Calculated properties

Crystal & Space group & Case & Theory & Result \\
\hline
Ba2Ag & Amm2 & - & LAK & N(E) within ~0.2 eV of EF 0.865 states/eV per atom; average Fermi velocity 3.592 10⁵ m/s \\
Au2Ag3 & R-3m & - & r2SCAN+rVV10 & N(E) within ~0.2 eV of EF 0.258 states/eV per atom \\
Ni2Te & Cmcm & - & HSE06 & N(E) within ~0.2 eV of EF 0.549 states/eV per atom \\
MgIr2In & P4/mmm & - & LDA & N(E) within ~0.2 eV of EF 0.297 states/eV per atom; average Fermi velocity 8.197 10⁵ m/s \\
NbW2S4Te2 & Cm & P = 1.5 GPa & HSE06+D3(BJ) & N(E) within ~0.2 eV of EF 0.315 states/eV per atom \\
Au3Zn2 & Immm & with the lattice vectors of Au3Cu2 & PBEsol & N(E) within ~0.2 eV of EF 0.251 states/eV per atom \\
CrMnAl & I4mm & - & HISS & N(E) within ~0.2 eV of EF 0.406 states/eV per atom; average Fermi velocity 4.018 10⁵ m/s; polycrystalline shear modulus in the Voigt-Reuss-Hill approximation 153.1 GPa; polycrystalline Young's modulus (Hill) 369.6 GPa; elastic modulus C11 429.4 GPa; elastic modulus C12 81.47 GPa \\
ordered PbGe0.5Sn0.5 & Pmm2 & P = 1.5 GPa & PBEsol & N(E) within ~0.2 eV of EF 0.233 states/eV per atom \\